Computed values

Crystal  Case  Functional  Remark  Result
interfacial Ge in the Cu(111)/Si3N4(0001) coincidence interface (beta polymorph of Si3N4)  one solute atom per 0.50 nm², with Si3N4 strained -0.3% and -0.3% to fit a 9:1 surface-cell match at 0° rotation  DFT (r2SCAN)  not checked against measurements; an idealized interface, with no sites tried inside the Si3N4; the fracture surfaces are metastable; the conductor would break within itself first; holds only for this coverage, as the guest rebuilds the face; includes a transfer of charge that parted faces wouldn't have  E_seg,FS (solute, bulk Cu substitutional site to Si3N4 fracture surface, negative if bound) -0.39 eV
Cu(Bi) Σ11 (332)/[1-10] symmetric tilt grain boundary, fcc Cu host with Bi at the boundary  1 solute atom per 1.20 nm²  DFT (r2SCAN)  not checked against measurements  ΔE_seg,FS from substitutional bulk Cu, minimum-energy site on either fracture surface, negative if bound -3.19 eV
Pt at the coincidence interface of Cu(111) with N-terminated WC-type TaN(0001)  one solute atom per 0.66 nm², matched at 4:3 surface cells, rotated by 30°, TaN strained by -0.6% and -0.6%  DFT (r2SCAN)  not checked against measurements; an idealized interface, with no sites tried inside the TaN; the fracture surfaces are metastable; the host has moments that may be an artifact  E_seg,FS (solute, bulk Cu substitutional site to TaN fracture surface, negative if bound) 2.08 eV
Sc impurity at the coincidence-matched Cu(111)/Ta(110) (bcc) heterointerface  one solute per 0.78 nm² of interface, lattice-matched at 14:10 surface cells with a 10.2° twist, mismatch strain of 3.1% and -2.7% taken up by Ta  DFT (r2SCAN)  not checked against measurements; an idealized interface, with no sites tried inside the Ta; the conductor would break within itself first  free-surface segregation energy of a solute from a substitutional site in bulk Cu to the Cu fracture surface (negative if bound) -0.51 eV